Computed values

According to r2SCAN, CaAu2AgZn2 in P-3m1, #164 ((0001)-plane biaxial strain: -2%) has an a of 4.375 Å, a lattice parameter c of 6.836 Å, a mass density of 9.857 g/cc, an average nearest-neighbor distance of 2.689 Å, a d_min(Ag–first shell) of 2.821 Å and a maximum first-shell Ag–neighbour separation r_max of 3.418 Å. At the PBEsol level, MgNa2SiSe4 in I-42m, #121 (remark: without LO-TO splitting) shows a top zone-centre optical mode of 435 cm^-1. At the BEEF-vdW level, Pd3Ag in Cmmm, #65 shows a theoretical bandgap energy of 0.00 eV. According to PET-MAD-S 1.6 (machine-learned potential), CaAg2In in Fm-3m, #225 (at 4.5 GPa) has a cell volume per atom of 20.1 Å^3/atom. At the PBEsol level, TiNbRu3Al in Amm2, #38 shows a cell volume per atom of 14.3 Å^3/atom. At the r2SCAN level, Ca4Sn2SeS7 in Pm shows a heat of formation of -1.60 eV atom⁻¹. At the HSE06 level, delafossite CuInO2 in R-3m (+1.5% uniaxial strain along [11-20], other dimensions held) shows a lowest zone-center optical phonon frequency (negative if imaginary) of 125.5 cm^-1. According to PET-OMat-S (machine-learned potential), Y2ScInN4 in Cmmm, #65 has a cell volume per atom of 13.6 Å^3/atom. According to PBEsol, NaLiHgSiSe4 in I-4, #82 (remark: doubtful) has a total (electronic + ionic) dielectric constant of 11.6. At the r²SCAN+rVV10 level, Zr4S2Se5Te in P3m1 shows a lowest zone-center optical phonon frequency (negative if imaginary) of 17.13 cm^-1. At the r2SCAN level, beta-SbO2 in C2/c shows an ε_∞ (isotropic average) of 4.790 and a mean long-wavelength refractive index of 2.189. In the lab, SbO2 (cervantite, Pna21) shows a refractive index of 2 (at 589 nm, single value listed). At the rev-vdW-DF2 level, PtSnTe3S in P3m1, #156 shows a cell volume per atom of 26.7 Å^3/atom.